[r2SCANh] monoclinic AgBeLiS4Si [Pc]: calculated bandgap energy = 4.12 eV
[r2SCAN] orthorhombic MgN4Nb2 [Ima2]: calculated bandgap energy = 1.66 eV
[r2SCAN] orthorhombic Ag2AlInO4 [Pbcn]: calculated bandgap energy = 1.24 eV
[r2SCAN+rVV10] monoclinic LaNbS6Sc2 [P21/m]: calculated bandgap energy = 0.00 eV